Computed values

Formula	Symmetry	System	Functional	Film thickness t between the outermost non-hydrogen atom centers [Å]	Minimum pair distance r_min (H atoms omitted) [Å]
silicon(001) slab	C2/m, monoclinic	H-terminated 4.7 Å slab	GGA-PBE	4.352	2.340
3C-SiC	F-43m	(110) surface, 4.6 Å film, hydrogen-capped	GGA-PBEsol	3.053	1.868
ordered Si0.5Ge0.5(010) slab	Imm2, orthorhombic	H-terminated 5.9 Å slab	GGA-PBEsol	3.916	2.360
GeSiSn(100) slab	Ima2, orthorhombic	H-terminated 4.1 Å slab	GGA-PBEsol	2.135	2.338
diamond-cubic germanium(001) slab	-	H-terminated 7.1 Å slab	r²SCAN	5.568	2.433
ordered Sn0.5Ge0.5(100) slab	Pmna, orthorhombic	H-terminated 8.6 Å slab	r²SCAN	6.682	2.452
gray tin (tin)	-	(110) surface plane, H-terminated 11.6 Å slab	GGA-PBEsol	9.128	2.805
hexagonal diamond (carbon)	-	(10-10) surface plane, H-terminated 6.5 Å slab	GGA-PBEsol	5.006	1.525
SnSi3	Pmma	(100) surface, 7.9 Å film, hydrogen-capped	GGA-PBEsol	6.421	2.351
Ge5Si	Imm2	(010) surface, 18.1 Å film, hydrogen-capped	GGA-PBE	16.05	2.418
Ge2Si3	C2/m	(100) surface, 5.7 Å film, hydrogen-capped	GGA-PBE	4.556	2.354
ordered Si0.5Ge0.25Sn0.25(11-20) slab	R3m, rhombohedral	H-terminated 8.2 Å slab	GGA-PBEsol	6.320	2.388
Ge3Si2Sn(11-20) slab	P3m1, trigonal	H-terminated 8.2 Å slab	GGA-PBE	6.530	2.412
SnSiGe2	R3m	(11-20) surface, 6.2 Å film, hydrogen-capped	GGA-PBEsol	4.279	2.396
ordered Ge0.25Si0.75(11-20) slab	R3m, rhombohedral	H-terminated 7.8 Å slab	GGA-PBE	5.902	2.354
Si3GeSn2	Imm2	(100) surface, 4.2 Å film, hydrogen-capped	GGA-PBE	2.252	2.343
SiSn	P-6m2	(0001) surface, 7.0 Å film, hydrogen-capped	GGA-PBE	4.108	2.381
ordered Sn0.125Si0.875(010) slab	Cmm2, orthorhombic	H-terminated 19.0 Å slab	GGA-PBEsol	17.78	2.347